Compound & Case & Theory & Remark & Length of the shortest yttrium–oxygen bond [angstrom] & Maximum Y–O bond length [angstrom] & Closest Y–C contact distance to the adsorbate [angstrom] & Longest Y–C bond length to the adsorbate [angstrom] \\
\hline
Y2O3(111) (bixbyite, hydroxylated, bridging OH: 3.1 nm⁻²) & surface Y atom (bonded to 5 O, and to 2 C of the adsorbate; 1.6 Å below the adsorbate-free surface's top heavy atom) beside the adsorbed product of the step OH* + aniline → NHPh* + H2O, coverage 0.52 per nm² & r2SCAN+rVV10 & the product may have lower forms & 2.24 & 2.29 & 2.84 & 3.06 \\